Computed values

crystal, symmetry, functional, "absorption cross section per particle volume (C_abs/V) for a small sphere immersed in water, 400 to 700 nm [μm²/μm³]", "absorption cross section per particle volume (C_abs/V) for a small sphere immersed in water, 700 to 1350 nm [μm²/μm³]"
rhombohedral SrCa2Cu2Ge2, "R-3m, rhombohedral", r²SCAN, 13, 3.6
tetragonal Fe2CoCuN, "P4/mmm, tetragonal", r²SCAN, 15, 6.8
tetragonal BaRhZn2Ga, "P4/mmm, tetragonal", r²SCAN, 11, 5.2
monoclinic Y4Bi2SbAs, "P2/m, monoclinic", r2SCAN+rVV10, 11, 4.8